Computed values

At the rev-vdW-DF2 level, Hf(HN(CH3)2)(N(CH3)2)2CpN adsorbed on Hf/N-terminated HfN(100) (remark: the program warned about an electronic state) shows an intra-adsorbate Hf–C bond length of 2.83 Å and a maximum C-C bond length within the adsorbate of 1.44 Å.